DFT results

Electrons in LaGaO3 (lanthanum gallium oxide) (No. 74) was studied in r2SCAN + spin-orbit coupling, where its thermopower S with 1e+18 carriers/cm³ at 300 K equals -388 μV/K, its thermopower S with 1e+19 carriers/cm³ at 300 K equals -199 μV/K and its thermopower S with 1e+20 carriers/cm³ at 300 K equals -61 μV/K.
Holes in SbB2O4F (No. 145) was studied in r2SCAN + spin-orbit coupling, where its thermopower S with 1e+18 carriers/cm³ at 300 K equals 668 μV/K, its thermopower S with 1e+19 carriers/cm³ at 300 K equals 470 μV/K, its thermopower S with 1e+20 carriers/cm³ at 300 K equals 274 μV/K and its thermopower S with 1e+21 carriers/cm³ at 300 K equals 102 μV/K.